r2SCAN+U and HSE06 predicts that monoclinic F4MnZn [P21/c, #14] has a static k value of 8.
PBEsol+U gives monoclinic NiO8P2V [P21/m, #11] a static k value of 10.
r2SCAN+rVV10 and HSE06 gives orthorhombic CoRb2Se2 [Ibam, #72] a static k value of 7.
r2SCAN gives monoclinic AgBaO3Y [P21/m, #11] a static k value of 13.
r2SCAN and HSE06 predicts that hexagonal GaMnS7Y3 [P63, #173] has a static k value of 16.
r2SCAN+U and HSE06 predicts that monoclinic K3CoF6 (potassium hexafluorocobaltate(III)) [C2/m, #12] has a static k value of 7.
r2SCAN and r2SCAN+rVV10 gives monoclinic Mg3SSe2 [Cc, #9] a static k value of 7.
r2SCAN predicts that rhombohedral Ca2O16Zr7 [R-3, #148] has a static k value of 21.